First-principles data

Calculations on SiClF₃ adsorbed at the (011) face of PtSi with Si termination (axis convention b < a < c) with RPBE//rev-vdW-DF2 (remark: the same calculation in rev-vdW-DF2 missed its lab check) yield an adsorption energy (negative if bound) of 0.14 eV and a formation energy (against HF(g), SiH4(g), HCl(g) and H2(g)) of -4.02 eV.
Calculations on Hf(NMe2)4 adsorbed on bare bixbyite In2O3(111) (coverage 0.56 per nm², intact) with rev-vdW-DF2//r2SCAN+rVV10 (remark: not checked against measurements) yield an adsorption energy (negative if bound) of -2.63 eV.